## phosphosilicate glass with one P to eight Si (modelled as Si32P4O74), reaction P-O + HBr → P-Br + H-O of one molecule with one P-O bond, at one 1.56 Å bond picked as typical, with the attacked P bonded to 4 O, and the leaving O to 1 P and 1 Si at an angle of 127° to the bond
rev-vdW-DF2 on r2SCAN+rVV10 geometries results
remark: not checked against measurements; the glass is a bond-switching model
energy of the molecule beside the bond before it reacts (relative to the free gas and the empty glass): -0.18 eV

## vitreous GeS$_{2}$, reaction Ge-S + HBr → Ge-Br + H-S of one molecule with one Ge-S bond, at one 2.21 Å bond picked for a low transition state, with the attacked Ge bonded to 4 S, and the leaving S to 2 Ge at an angle of 99° to the bond
r2SCAN on r2SCAN+rVV10 geometries results
remark: not checked against measurements; a learned potential made the glass
energy of the molecule beside the bond before it reacts (relative to the free gas and the empty glass): -0.15 eV